Simulation summary

Compound, Space group, System, Theory, Remark, Result
amorphous SiC:H dielectric whose H atomic fraction is 42% (represented by Si40C44H60), -, "reaction Si-Si + H2S → Si-SH + H-Si of one molecule with one Si-Si bond, mean of representative bonds, n = 3", r²SCAN on r²SCAN+rVV10 geometries, "barely checked against measurements; the glass is a bond-switching model; probably about 0.2 eV too low, to judge by coupled cluster on molecules; many such bonds gave no path", barrier height ΔE‡ relative to the infinitely separated molecule and glass 3.05 eV; activation energy relative to the molecule's lowest-energy state next to the bond 1.80 eV
amorphous In-Ga-Zn-O (In:Ga:Zn = 2:1:2), -, "O atom (bonded to 1 In, 1 Ga and 2 Zn at 1.98 to 2.13 Å), defect-free, melt-quenched sample 6", HSE06 on r²SCAN geometries, such values missed their lab check; a learned potential made the glass, ¹⁷O quadrupole coupling constant (C_Q) -2.50 MHz
amorphous In-Ga-Zn-O (In:Ga:Zn = 2:1:3), -, "O atom (bonded to 1 In and 3 Zn; 3.04 Å from the defect) at interstitial H (charge +1; as a hydroxyl; nearest metals In at 2.7 Å, In at 2.8 Å, Zn at 2.8 Å, Zn at 2.8 Å and Ga at 3.1 Å)", r2SCAN, such values missed their lab check; a learned potential made the glass; includes a lasting rearrangement of the glass, ¹⁷O quadrupole coupling constant (C_Q) 3.24 MHz; electric field gradient asymmetry parameter 0.77
(10-14) facet of MnCl2, -, "reaction Mn(SCH3)* + Cl* + CH3SH(g) → Mn(SCH3)2* + HCl(g) at a top Mn atom (originally bonded to 5 Cl), simulation cell with a 1.58 nm² cross-section parallel to the surface", RPBE//r²SCAN+rVV10, not checked against measurements, ΔE of ligand uptake 0.53 eV
the aqueous cleavage of the Si-C bond of Si(OH)3-CH2Si(OH)3 (a cluster model of SiC or SiCO) by HF, -, "3 further explicit waters, etchant at 1 mol/L, associative path", ωB97M-V/SMD//B3LYP-D4, this method missed its lab check; the change with temperature is unreliable, Gibbs free energy barrier at 80 °C (largest rise from the reactants or any preceding minimum) 159.4 kJ/mol; log10 of the pseudo-first-order Eyring rate constant per bond in s⁻¹ at 80 °C and 1 mol/L etchant -10.7
(0001)-oriented AlN whose top aluminum layer is 75% OH-capped and 25% H2O-capped, -, "etch step *Al + *OH + HCl(g) + H2O(g) → *Al-Cl + H2O(g) + H2O(g) (HCl turning OH into H2O, with H2O as the proton's relay), computational cell spanning 1.00 nm² in the surface plane", RPBE//r²SCAN+rVV10, "not checked against measurements; a higher saddle may lie on the way; a lower path may exist; other bonds change too; the polar slab has an unscreened field; the saddle covers only a later part of the step; the surface is metastable, as it has a lower form", barrier height above the first point on the reaction path 0.94 eV; barrier height relative to the separated reactants 0.42 eV
Mo diffusion along the coincidence interface of Ru(0001) with Ti-terminated TiN(111), -, "matched at 16:13 surface cells, rotated by 13.9°, TiN strained by 0.3% and 0.3%", PBEsol, the same calculation in r2SCAN missed its lab check; an idealized interface, ΔE_sub of Mo relative to the most stable Mo state there 0.00 eV; energy of the Mo–vacancy pair on the Ru lattice sites above the Mo ground-state configuration there 1.81 eV
bare β-Si3N4(0001), -, "C atom (in C4H10AlO; bonded to 3 H and Al) of the adsorbed product of the step AlMe2(OiPr) → AlMe(OiPr)* + Me*, coverage 0.67 per nm²", HSE06 ΔSCF on r²SCAN+rVV10 geometries, "its lab check passed, but had no case like this; the surface is metastable, as it has a lower form; the product may have lower forms", "EB(C 1s) (adsorbate-free surface E_vac = 0, calibrated to one experimental line) 288.91 eV"
reactant complex of the gas-phase ligand exchange Co(tmeda)Cl2 + SiH2I2 → Co(tmeda)ClI + SiH2ClI, -, quartet; tmeda: tetramethylethylenediamine, ωB97X-D3(BJ), -, Si–Cl distance (bond formed in the reaction) 3.26 Å; Si-Cl Mayer bond order (bond formed by the reaction) 0.08
gaseous NH2Br, -, name: bromoamine, binary-encounter-Bethe (BEB) theory on G0W0 levels//ωB97X-D3(BJ), not checked against measurements, total electron-impact ionization cross section at 100 eV 6.70 Å²; total electron-impact ionization cross section at 200 eV 5.19 Å²; total electron-impact ionization cross section at 500 eV 2.98 Å²; total electron-impact ionization cross section at 1000 eV 1.79 Å²
gaseous MoClBr, -, name: bromochloromolybdenum, binary-encounter-Bethe (BEB) theory on G0W0 levels//ωB97X-D3(BJ), not checked against measurements, maximum total EI cross section 13.7 Å²; position of the maximum in the electron ionisation cross-section 64 eV
bare GaAs(110), -, "etch step HCl(g) → Cl (on 1 Ga) + H (on 1 As) (HCl splitting its H-Cl bond, starting over Ga and As), 1.35 nm² cell", r²SCAN+rVV10, "for a side route, as the step probably has no barrier; charges from the smooth valence density", net Bader charge on the atoms originating from the gas at the transition state -0.30 e
amorphous In-Ga-Zn-O (In:Ga:Zn = 1:3:6), -, "H atom (neighbours Zn at 1.61 Å (which has 3 O), Zn at 1.80 Å (4 O); nearest O at 2.60 and 2.74 Å) at an O vacancy with one H 2.5 Å away (charge -1; as H on metal; the missing O was bonded to 1 Ga and 2 Zn; the metals nearest to the vacant site are Zn at 1.3 Å, Ga at 1.7 Å, Ga at 2.8 Å, Zn at 2.9 Å and Zn at 3.4 Å)", LAK on r²SCAN geometries, "such values missed their lab check, which had only other elements; a learned potential made the glass; metals trap two of the electrons, and in HSE06 such forms are almost never as stable as charge +1", ²H quadrupolar coupling constant (C_Q) 0.052 MHz; electric field gradient asymmetry parameter 0.72
amorphous gallium zinc oxide with an atomic Ga:Zn ratio of 5:1, -, "O atom (bonded to 3 Ga at 1.87 to 1.94 Å), defect-free, melt-quenched sample 6", HSE06 on r²SCAN geometries, such values missed their lab check; a learned potential made the glass, ¹⁷O quadrupole coupling constant (C_Q) 6.13 MHz
Ge dangling bond (backed by two Ge and one Si) with B in place of the Ge near the interface of SiO2 on relaxed Si0.25Ge0.75(001), -, "0.5 Å deep in Si0.25Ge0.75, measured from interface 2", HISS, one site in one model; shallow levels aren't counted, stable charge state at the VBM of Si0.25Ge0.75 0.00 e; thermodynamically stable charge state at EF = E_CBM in Si0.25Ge0.75 -1 e
α-quartz O2Si, -, "vacancy-zirconium pair (V(Si)–Zr(Si)), N↑ − N↓ equivalent to 0 μB at q = 0 and 1 μB at q = -1", r2SCAN, this method missed its lab check, (0/-) level relative to the valence band maximum 1.64 eV; (0/-) level's depth below the conduction band minimum 4.97 eV
isolated Mo adatom on monolayer WS2 under 1.5% biaxial tensile strain, -, -, transition-state theory on r²SCAN+rVV10, "this method missed its lab check on barriers; the adatom is metastable, as it's lower once it enters or rearranges the surface; functionals disagree on its spin", jump rate per path along the easiest diffusion direction at 25 °C 4.4e+10 s⁻¹; jump rate per path along the easiest diffusion direction at 100 °C 9.4e+10 s⁻¹
AlCl3* → AlCl2* + Cl* step on Al-terminated RuAl(100) at a CO precoverage of 11.2 nm⁻², -, 1.07 nm² of surface per periodic cell, RPBE//rev-vdW-DF2, "it may split as it lands; the saddle has no imaginary mode on a rigid slab; the layer rearranges into a higher form than its reference, and a lower one may exist; the reactant is unbound in this method, so this means little", energy barrier for the surface reaction from the adsorbed initial state 3.93 eV
monoclinic O2Zr, "P2_1/c, No. 14", "zirconium-site gold, charge -2, spin 1/2, about C1 symmetry, nucleus: O with 2 Zr at 2.00 to 2.09 Å and 1 Au at 2.08 Å, 2.08 Å from the atom with the most spin", HSE06, -, ¹⁷O A-tensor eigenvalue of smallest magnitude -54.4 MHz; ¹⁷O principal hyperfine coupling constant (middle by magnitude) -55.1 MHz; oxygen-17 hyperfine interaction tensor eigenvalue farthest from zero -108 MHz; core-polarization contribution to the ¹⁷O isotropic hyperfine coupling constant 14.3 MHz
cubic AsB, -, "boron-site titanium, N↑ − N↓ equivalent to 1 μB at q = 0 and 2 μB at q = -1", r2SCAN, such values missed their lab check, "energy released on relaxing charge state 0 from the equilibrium geometry of charge state -1 to its own 0.03 eV; Huang–Rhys factor in charge state 0, starting from the geometry of charge state -1 1.0; 1D effective phonon energy ħΩ, charge 0, 0/-1 CCD 27 meV; energy released on relaxing charge state -1 from the equilibrium geometry of charge state 0 to its own 0.03 eV; Huang–Rhys factor in charge state -1, starting from the geometry of charge state 0 1.0; 1D effective phonon energy ħΩ, charge -1, 0/-1 CCD 27 meV"
zircon-type HfO4Si, -, "yttrium-yttrium pair (Y(Hf)–Y(Hf)), charge 0, spin 1, about C2h symmetry, nucleus: O with 1 Si at 1.61 Å, 1 Y at 2.20 Å and 1 Hf at 2.23 Å, 2.91 Å from the atom with the most spin, mean of 4 alike", r²SCAN on HSE06 geometries, "the sign means little, as η is near 1", nuclear quadrupole coupling constant of ¹⁷O 2.16 MHz
lone Y ad-atom on W(100), -, -, RPBE, the same calculation in r2SCAN+rVV10 missed its lab check on metal adatoms, "E_ads (vs. isolated atom, negative = bound) -4.761 eV"
"elementary step *CH3CHCHC → *CH2CHCHC + *H on the Si/Ti-terminated (131) facet of TiSi2 (C54 structure, a < b < c)", -, -, rev-vdW-DF2, this method missed its lab check, energy barrier for the surface reaction from the adsorbed initial state 0.60 eV
pristine aluminum (111) substrate, -, "Zr atom (bonded to 4 N, and to 2 Al of the surface) of intact adsorbed Zr(NMe2)4, areal coverage of 0.91 per square nanometer", r²SCAN+rVV10, -, shortest Zr–N bond 2.05 Å; maximum Zr–N bond length 2.39 Å; minimum adsorbate–substrate bond length d(Zr–Al) 3.11 Å; d_max(Zr–Al) to the surface 3.14 Å; z − z(top heavy atom of the adsorbate-free surface) 2.9 Å